Simulation summary

Crystal; System; Functional; Remark; Surface stress σs parallel to the 3.21 Å side of the cell (+ tensile, − compressive) [N/m]; Surface stress ⊥ 3.21 Å cell edge (+ tensile, − compressive) [N/m]; Absolute off-diagonal component of the surface stress tensor, with one axis along the 3.21 Å cell edge [N/m]
a free-standing (110) film of 14 cation layers cut from zinc blende (F-43m) ZnO; indexed on a 4.5 × 4.5 × 4.5 Å cell, bare; r2SCAN+rVV10; not checked against measurements; -1.41; -0.01; 0.00